DFT results

## single Mn adatom on 1.5% biaxially tensile-strained Mo(110)
RPBE results
remark: the same calculation in r2SCAN+rVV10 missed its lab check on metal adatoms
adatom binding energy relative to the free atom (negative = bound): -2.843 eV